OH-terminated α-cristobalite SiO2(101) with 4.9 single Si-OH groups per nm², band of the umbrella of CH3 bonded to C (one mode per cell) at the reacting site after the step Hf-O-H* + ZnEt2 → Hf-O-ZnEt* + C2H6 (earlier: HfCl4 binds at O-H and loses Cl as HCl, then H2O replaces the grafted group's Cl with OH, releasing HCl (three times)), simulation cell of 1.6 nm²
functional: r2SCAN+rVV10
remark: such values missed their lab check in r2SCAN+rVV10; the product may have lower forms
harmonic wavenumber: 1388 cm-1